Relaxed structures from a DFT study of N on Si's site at the perfect screw dislocation in Si (Fd-3m)

They can include metastable forms and reference structures, such as a clean host or a free molecule. Learned potentials proposed many of the starting structures, and made any amorphous part.

The defect in the dipole's cell (NSi575, charge +1), relaxed in r2SCAN:
576
Lattice="20.3435 -18.8596 1.9249 19.8426 18.8596 -1.9245 0 0 15.3992" pbc="T T T"
Si 28.881 9.825 -0.925
Si 26.645 6.724 -0.681
Si 13.28 8.975 -0.705
Si 26.651 9.074 -0.697
Si 13.278 6.617 -0.631
Si 15.497 9.788 -0.571
Si 15.494 12.151 -0.562
Si 24.413 13.01 -0.565
Si 17.761 5.878 -0.456
Si 24.43 5.922 -0.492
Si 19.972 9.038 -0.49
Si 22.194 9.843 -0.52
Si 22.19 12.202 -0.485
Si 17.721 12.931 -0.465
Si 19.98 6.681 -0.435
Si 17.704 15.284 -0.354
Si 22.228 2.759 -0.28
Si 17.792 3.523 -0.311
Si 19.915 16.102 -0.319
Si 32.627 2.444 -0.117
Si 19.865 18.454 -0.085
Si 26.676 -0.378 0.045
Si 15.737 0.363 -0.023
Si 39.078 0.381 -0.034
Si 13.573 -0.454 0.052
Si 5.603 0.444 0.07
Si 30.811 3.753 0.125
Si 34.648 3.48 0.221
Si 5.489 2.788 0.342
Si 24.638 -3.513 0.401
Si 13.506 -2.814 0.364
Si 28.798 0.52 0.352
Si 26.86 -2.705 0.544
Si 11.321 -3.703 0.65
Si 7.721 3.511 0.599
Si 11.305 -6.023 0.73
Si 7.711 5.886 0.695
Si 29.138 -6.665 0.828
Si 9.925 6.656 1.043
Si 29.93 6.856 1.029
Si 9.923 9.021 0.961
Si 29.973 9.168 1.012
Si 9.05 -6.678 1.055
Si 31.351 -5.884 1.155
Si 31.331 -3.502 1.232
Si 12.157 9.77 1.175
Si 12.209 2.68 1.35
Si 14.409 5.849 1.343
Si 27.71 6.038 1.268
Si 25.54 9.856 1.272
Si 25.543 12.219 1.315
Si 14.371 12.93 1.348
Si 6.768 -2.663 1.378
Si 27.543 3.716 1.412
Si 16.631 6.652 1.44
Si 23.316 6.708 1.441
Si 16.622 9.012 1.375
Si 23.315 9.065 1.393
Si 18.847 9.803 1.431
Si 4.55 -3.486 1.493
Si 33.563 -2.773 1.451
Si 14.43 3.489 1.496
Si 21.099 5.901 1.501
Si 18.84 12.158 1.456
Si 21.059 12.965 1.46
Si 10.292 -0.55 1.602
Si 18.914 2.734 1.65
Si 25.425 2.788 1.625
Si 21.124 3.545 1.639
Si 21.035 15.319 1.58
Si 33.484 -0.412 1.711
Si 35.719 0.35 1.837
Si 23.326 -0.394 1.938
Si 2.208 0.416 1.881
Si 12.41 0.355 1.886
Si 18.989 0.382 1.915
Si 25.487 0.425 1.874
Si 16.783 -0.433 1.961
Si 6.685 -0.336 2.016
Si 19.123 -16.129 2.098
Si 21.345 -15.31 2.155
Si 21.271 -3.549 2.214
Si 16.834 -2.787 2.189
Si 35.663 2.685 2.177
Si 21.339 -12.957 2.311
Si 19.083 -6.709 2.338
Si 21.301 -5.903 2.348
Si 14.622 -3.59 2.294
Si 23.481 -2.735 2.263
Si 4.353 3.574 2.261
Si 16.88 -12.231 2.365
Si 23.559 -12.152 2.393
Si 16.87 -9.871 2.422
Si 23.558 -9.794 2.432
Si 19.091 -9.066 2.376
Si 14.633 -5.945 2.423
Si 14.653 -13.027 2.468
Si 25.784 -6.631 2.51
Si 10.158 -2.773 2.517
Si 12.4 -9.082 2.642
Si 25.779 -8.986 2.57
Si 12.418 -6.734 2.643
Si 28.029 -3.495 2.582
Si 8.819 2.87 2.646
Si 30.875 3.754 2.589
Si 28.02 -5.864 2.695
Si 8.717 0.564 2.925
Si 28.78 0.593 2.866
Si 31.083 6.056 2.863
Si 11.059 5.853 3.038
Si 28.857 9.901 2.994
Si 32.501 -6.736 3.078
Si 7.933 -5.862 3.055
Si 7.948 -3.494 3.157
Si 30.237 -2.759 3.191
Si 28.756 2.906 3.208
Si 11.066 3.485 3.181
Si 13.283 6.64 3.226
Si 26.621 6.753 3.239
Si 13.275 9.004 3.151
Si 26.638 9.106 3.199
Si 15.5 9.79 3.281
Si 22.193 9.836 3.333
Si 15.493 12.151 3.291
Si 24.411 12.998 3.278
Si 34.706 -3.567 3.375
Si 17.757 5.871 3.392
Si 24.41 5.942 3.382
Si 19.978 6.674 3.417
Si 19.972 9.03 3.359
Si 22.19 12.193 3.363
Si 17.719 12.936 3.382
Si 36.927 -2.788 3.502
Si 3.402 -2.72 3.471
Si 15.571 2.7 3.482
Si 17.789 3.514 3.542
Si 24.382 3.589 3.548
Si 17.703 15.291 3.492
Si 19.914 16.103 3.533
Si 22.198 2.765 3.613
Si 36.891 -0.436 3.722
Si 26.753 -0.337 3.75
Si 32.464 0.397 3.736
Si 3.253 -0.379 3.797
Si 15.611 0.356 3.837
Si 39.096 0.382 3.787
Si 19.85 18.454 3.783
Si 13.386 -0.458 3.935
Si 20.098 -0.407 3.872
Si 5.417 0.435 3.886
Si 22.286 0.412 3.853
Si 22.482 -16.094 4.059
Si 18.031 -15.344 4.075
Si 17.95 -3.572 4.131
Si 20.161 -2.758 4.112
Si 30.375 -0.543 4.123
Si 34.49 3.501 4.136
Si 24.631 -3.49 4.248
Si 13.495 -2.803 4.214
Si 32.245 2.733 4.209
Si 5.472 2.795 4.188
Si 18.01 -12.991 4.262
Si 24.684 -12.932 4.321
Si 20.229 -12.183 4.251
Si 20.218 -9.826 4.302
Si 22.44 -9.02 4.344
Si 15.755 -6.725 4.336
Si 22.434 -6.661 4.298
Si 17.973 -5.927 4.259
Si 15.755 -9.082 4.365
Si 24.657 -5.852 4.393
Si 26.851 -2.667 4.367
Si 13.519 -12.227 4.454
Si 26.908 -12.15 4.496
Si 13.534 -9.875 4.514
Si 26.907 -9.795 4.511
Si 11.262 -3.521 4.467
Si 7.657 3.686 4.481
Si 11.264 -5.894 4.573
Si 7.668 6.006 4.56
Si 29.143 -6.683 4.682
Si 29.136 -9.042 4.756
Si 29.971 6.75 4.848
Si 9.927 9.03 4.813
Si 9.92 6.67 4.889
Si 29.999 9.091 4.852
Si 9.036 -6.615 4.952
Si 31.395 -6.014 4.991
Si 31.407 -3.694 5.05
Si 27.771 5.921 5.112
Si 12.156 9.782 5.053
Si 25.521 9.886 5.144
Si 6.78 -2.701 5.205
Si 12.219 2.649 5.228
Si 14.409 5.835 5.192
Si 16.626 9.002 5.222
Si 25.526 12.237 5.182
Si 14.379 12.926 5.21
Si 4.556 -3.504 5.332
Si 33.59 -2.791 5.299
Si 27.742 3.548 5.251
Si 16.632 6.642 5.291
Si 23.308 6.715 5.313
Si 23.306 9.071 5.258
Si 18.85 9.802 5.28
Si 18.846 12.159 5.301
Si 21.067 12.967 5.308
Si 8.699 0.531 5.445
Si 14.439 3.471 5.352
Si 21.093 5.906 5.363
Si 21.048 15.324 5.424
Si 18.904 2.738 5.516
Si 25.536 2.793 5.456
Si 21.113 3.553 5.522
Si 33.665 -0.426 5.56
Si 6.58 -0.373 5.722
Si 18.971 0.384 5.747
Si 25.676 0.447 5.695
Si 35.837 0.36 5.689
Si 16.782 -0.435 5.768
Si 23.456 -0.376 5.783
Si 2.211 0.413 5.777
Si 12.307 0.323 5.882
Si 19.166 -16.129 5.966
Si 21.378 -15.315 6.01
Si 16.827 -2.786 6.033
Si 35.665 2.7 5.989
Si 14.617 -3.593 6.142
Si 21.288 -3.532 6.07
Si 23.504 -2.718 6.123
Si 4.362 3.573 6.12
Si 21.355 -12.96 6.164
Si 16.884 -12.21 6.211
Si 23.573 -12.156 6.246
Si 19.099 -9.052 6.229
Si 19.092 -6.696 6.193
Si 21.312 -5.888 6.202
Si 14.662 -13.01 6.316
Si 16.877 -9.854 6.273
Si 23.564 -9.799 6.283
Si 14.633 -5.948 6.268
Si 8.824 2.756 6.35
Si 25.79 -9.016 6.414
Si 12.409 -6.724 6.449
Si 25.784 -6.653 6.354
Si 28.008 -3.5 6.402
Si 31.112 3.487 6.372
Si 12.403 -9.079 6.469
Si 28.009 -5.867 6.536
Si 10.166 -2.882 6.515
Si 30.371 -0.574 6.638
Si 31.139 5.845 6.628
Si 10.271 -0.576 6.785
Si 28.892 9.815 6.847
Si 7.913 -5.848 6.948
Si 30.26 -2.881 6.899
Si 11.041 5.848 6.88
Si 32.502 -6.721 6.977
Si 11.03 3.479 7.001
Si 26.653 6.733 7.047
Si 13.281 8.97 6.996
Si 26.653 9.081 7.023
Si 7.917 -3.485 7.056
Si 28.933 2.773 7.129
Si 13.277 6.613 7.07
Si 15.502 9.772 7.128
Si 15.506 12.128 7.135
Si 24.41 13.013 7.148
Si 34.713 -3.575 7.226
Si 17.761 5.88 7.25
Si 24.442 5.928 7.228
Si 19.97 9.04 7.216
Si 22.191 9.846 7.193
Si 22.187 12.204 7.222
Si 17.725 12.928 7.23
Si 3.423 -2.723 7.315
Si 15.581 2.706 7.345
Si 19.98 6.683 7.277
Si 17.714 15.281 7.336
Si 36.931 -2.793 7.354
Si 17.79 3.524 7.405
Si 24.482 3.575 7.401
Si 19.923 16.099 7.376
Si 32.433 0.317 7.454
Si 22.261 2.767 7.461
Si 36.901 -0.448 7.593
Si 19.871 18.45 7.602
Si 3.385 -0.378 7.655
Si 20.085 -0.403 7.702
Si 26.673 -0.365 7.727
Si 15.738 0.363 7.681
Si 22.293 0.413 7.664
Si 39.082 0.382 7.653
Si 13.574 -0.455 7.756
Si 5.608 0.438 7.768
Si 22.494 -16.093 7.925
Si 18.035 -15.338 7.914
Si 17.944 -3.567 7.979
Si 20.156 -2.754 7.958
Si 28.798 0.538 7.99
Si 5.492 2.784 8.039
Si 34.545 3.456 7.983
Si 18.015 -12.987 8.103
Si 20.232 -12.18 8.096
Si 20.223 -9.825 8.15
Si 22.439 -6.663 8.148
Si 17.966 -5.924 8.109
Si 24.65 -3.502 8.1
Si 13.506 -2.815 8.068
Si 32.336 2.621 8.119
Si 24.688 -12.93 8.184
Si 15.752 -9.086 8.216
Si 22.444 -9.019 8.192
Si 15.747 -6.728 8.189
Si 24.662 -5.86 8.24
Si 26.873 -2.688 8.238
Si 13.524 -12.235 8.292
Si 7.722 3.51 8.296
Si 26.903 -12.128 8.396
Si 13.525 -9.871 8.362
Si 26.906 -9.777 8.389
Si 11.307 -6.022 8.44
Si 11.32 -3.702 8.355
Si 7.71 5.885 8.394
Si 29.144 -6.665 8.527
Si 29.142 -9.031 8.609
Si 30.065 6.569 8.685
Si 9.924 6.654 8.743
Si 9.922 9.018 8.661
Si 30.05 8.961 8.701
Si 9.057 -6.682 8.8
Si 31.361 -5.9 8.858
Si 31.366 -3.524 8.934
Si 27.789 5.99 8.947
Si 12.157 9.763 8.877
Si 12.202 2.678 9.05
Si 14.406 5.848 9.045
Si 25.547 9.85 8.989
Si 25.545 12.215 9.026
Si 14.385 12.894 9.046
Si 6.766 -2.664 9.094
Si 27.889 3.679 9.079
Si 16.627 6.651 9.144
Si 16.619 9.009 9.08
Si 23.319 9.063 9.104
Si 18.842 9.807 9.134
Si 4.546 -3.484 9.201
Si 33.597 -2.799 9.156
Si 14.42 3.488 9.198
Si 21.109 5.901 9.211
Si 23.329 6.705 9.157
Si 18.837 12.161 9.159
Si 21.054 12.968 9.163
Si 10.289 -0.551 9.307
Si 25.661 2.791 9.319
Si 21.032 15.322 9.284
Si 33.511 -0.452 9.401
Si 18.925 2.735 9.363
Si 21.142 3.545 9.362
Si 35.742 0.333 9.509
Si 23.351 -0.38 9.641
Si 2.213 0.415 9.576
Si 12.407 0.353 9.588
Si 18.991 0.383 9.621
Si 25.523 0.431 9.578
Si 16.784 -0.435 9.665
Si 6.682 -0.337 9.724
Si 19.164 -16.127 9.808
Si 35.701 2.671 9.831
Si 21.373 -15.305 9.86
Si 21.282 -3.541 9.914
Si 16.833 -2.79 9.893
Si 21.343 -12.952 10.017
Si 19.088 -6.705 10.039
Si 21.306 -5.896 10.049
Si 14.621 -3.598 9.998
Si 23.494 -2.724 9.961
Si 4.367 3.577 9.961
Si 16.882 -12.228 10.057
Si 23.564 -12.144 10.097
Si 16.874 -9.87 10.121
Si 23.566 -9.785 10.134
Si 19.095 -9.062 10.076
Si 14.632 -5.955 10.129
Si 14.665 -13.044 10.151
Si 25.801 -6.612 10.21
Si 10.156 -2.774 10.222
Si 12.416 -9.106 10.343
Si 25.789 -8.972 10.27
Si 12.417 -6.755 10.346
Si 28.074 -3.451 10.276
Si 8.814 2.87 10.347
Si 28.044 -5.834 10.391
Si 31.478 3.245 10.395
Si 28.804 0.556 10.516
Si 31.245 5.678 10.536
Si 8.715 0.565 10.629
Si 11.057 5.852 10.738
Si 28.916 9.775 10.672
Si 32.505 -6.746 10.782
Si 7.938 -5.873 10.781
Si 7.95 -3.499 10.874
Si 30.308 -2.697 10.875
Si 29.109 2.823 10.918
Si 11.06 3.485 10.881
Si 13.28 6.639 10.927
Si 26.684 6.701 10.926
Si 13.273 9.002 10.855
Si 26.671 9.059 10.89
Si 15.498 9.787 10.988
Si 22.188 9.839 11.032
Si 15.493 12.145 11
Si 24.406 13.001 10.979
Si 34.735 -3.618 11.051
Si 17.753 5.871 11.093
Si 24.458 5.921 11.078
Si 19.974 6.677 11.115
Si 19.967 9.033 11.06
Si 22.185 12.196 11.064
Si 17.716 12.937 11.087
Si 36.942 -2.802 11.197
Si 3.397 -2.717 11.176
Si 15.561 2.696 11.179
Si 17.776 3.513 11.238
Si 24.511 3.567 11.225
Si 17.7 15.291 11.199
Si 19.91 16.104 11.239
Si 22.282 2.763 11.303
Si 36.915 -0.45 11.394
Si 26.784 -0.349 11.447
Si 32.626 0.608 11.379
N 32.732 2.428 11.419
Si 3.248 -0.376 11.499
Si 15.606 0.353 11.536
Si 39.112 0.373 11.479
Si 19.845 18.453 11.489
Si 13.381 -0.464 11.635
Si 20.109 -0.405 11.573
Si 5.411 0.441 11.588
Si 22.303 0.412 11.555
Si 34.327 3.264 11.702
Si 22.502 -16.095 11.76
Si 18.056 -15.352 11.769
Si 17.953 -3.577 11.832
Si 20.164 -2.759 11.811
Si 30.506 -0.422 11.763
Si 24.64 -3.492 11.943
Si 13.49 -2.811 11.915
Si 5.473 2.799 11.892
Si 17.994 -13.006 11.962
Si 24.687 -12.93 12.021
Si 20.216 -12.187 11.956
Si 20.213 -9.831 12.004
Si 22.437 -9.022 12.045
Si 15.755 -6.741 12.04
Si 22.435 -6.663 11.997
Si 17.971 -5.934 11.96
Si 13.547 -12.257 12.135
Si 15.755 -9.101 12.067
Si 24.659 -5.853 12.091
Si 26.863 -2.673 12.061
Si 26.91 -12.147 12.196
Si 13.541 -9.904 12.217
Si 26.91 -9.791 12.21
Si 11.26 -3.536 12.167
Si 7.658 3.688 12.184
Si 11.267 -5.914 12.271
Si 7.669 6.008 12.26
Si 29.145 -6.676 12.379
Si 29.138 -9.037 12.454
Si 30.069 6.522 12.542
Si 30.046 8.931 12.54
Si 9.926 9.033 12.512
Si 9.062 -6.702 12.639
Si 9.921 6.673 12.588
Si 31.394 -6.003 12.687
Si 31.404 -3.678 12.739
Si 27.819 5.859 12.814
Si 12.154 9.79 12.752
Si 25.53 9.87 12.819
Si 33.599 -2.813 12.933
Si 6.774 -2.69 12.903
Si 12.215 2.648 12.927
Si 27.919 3.493 12.939
Si 14.407 5.834 12.891
Si 16.623 9.004 12.928
Si 23.311 9.064 12.943
Si 25.531 12.225 12.868
Si 14.366 12.947 12.906
Si 4.553 -3.501 13.034
Si 14.433 3.471 13.049
Si 21.096 5.903 13.049
Si 16.628 6.644 12.992
Si 23.315 6.707 12.99
Si 18.846 9.805 12.981
Si 18.843 12.162 13.005
Si 21.063 12.97 13.009
Si 33.742 -0.457 13.145
Si 8.696 0.534 13.148
Si 21.044 15.327 13.129
Si 18.905 2.734 13.193
Si 25.651 2.773 13.155
Si 21.117 3.548 13.181
Si 6.576 -0.366 13.424
Si 35.895 0.325 13.39
Si 18.969 0.381 13.44
Si 25.705 0.429 13.398
Si 16.779 -0.44 13.464
Si 23.471 -0.381 13.483
Si 2.205 0.413 13.481
Si 19.192 -16.137 13.648
Si 12.304 0.323 13.579
Si 35.645 2.659 13.584
Si 21.395 -15.316 13.709
Si 16.823 -2.792 13.731
Si 14.614 -3.605 13.84
Si 21.286 -3.544 13.767
Si 23.506 -2.726 13.818
Si 4.359 3.575 13.824
Si 21.352 -12.962 13.862
Si 16.807 -12.309 13.916
Si 23.571 -12.156 13.945
Si 19.067 -9.092 13.929
Si 19.077 -6.724 13.892
Si 21.301 -5.905 13.9
Si 14.554 -13.18 14.006
Si 16.836 -9.924 13.975
Si 23.563 -9.8 13.982
Si 14.628 -5.963 13.967
Si 25.79 -9.016 14.114
Si 12.405 -6.749 14.148
Si 25.783 -6.653 14.053
Si 28.003 -3.498 14.1
Si 8.824 2.758 14.053
Si 12.405 -9.111 14.164
Si 28.008 -5.865 14.235
Si 10.166 -2.885 14.209
Si 30.344 -0.539 14.28
Si 10.27 -0.578 14.481
Si 7.916 -5.86 14.607
Si 30.248 -2.852 14.579
Si 11.042 5.85 14.579
Si 31.102 5.923 14.574
Si 32.493 -6.71 14.676
Si 7.918 -3.495 14.735
Si 11.032 3.481 14.702
Si 34.691 -3.544 14.916
Si 3.418 -2.72 15.016
Si 32.48 0.174 15.011
Si 15.582 2.705 15.036
Si 24.437 3.566 15.033
Si 36.921 -2.794 15.064
Si 28.749 2.779 15.051
Si 36.9 -0.451 15.326
Si 3.38 -0.376 15.358
Si 20.079 -0.41 15.395
Si 22.286 0.406 15.352
Si 22.492 -16.094 15.631
Si 18.023 -15.35 15.564
Si 17.94 -3.575 15.675
Si 20.152 -2.762 15.654
Si 17.996 -13.005 15.798
Si 20.218 -12.191 15.792
Si 20.212 -9.836 15.847
Si 22.43 -6.672 15.846
Si 17.959 -5.935 15.806
Si 24.688 -12.93 15.882
Si 15.737 -9.106 15.917
Si 22.435 -9.028 15.89
Si 15.74 -6.743 15.887
Si 24.654 -5.87 15.938
Si 13.491 -12.272 16.012
Si 26.904 -12.128 16.095
Si 13.51 -9.893 16.065
Si 26.905 -9.777 16.089
Si 29.141 -9.03 16.308
